Simulation summary

DFT-r2SCAN gives arsenic replacing a dangling-bond silicon atom back-bonded to three carbon atoms close to the interface of SiO₂ with the polar surfaces of 4H-SiC (d = 0.8 Å into 4H-SiC, interface 1: SiO₂/Si-face 4H-SiC(0001)) (remark: one site in one model; the same calculation in HSE06 missed its lab check) a position of the +1/0 charge transition level relative to the valence-band maximum of 4H-SiC of 0.03 eV.